Computed values

Formula  Space group  Case  Theory  E_f [eV/atom]
TbAl2  Fd-3m  -  BEEF-vdW  -0.54
PbAl2Te4  I-42m  -  HSE06+D3  -0.33
SrZrPt2  Pmmn  no spin  r2SCAN+rVV10  -0.91
Na3AuS2  R-3c  -  r²SCAN  -1.06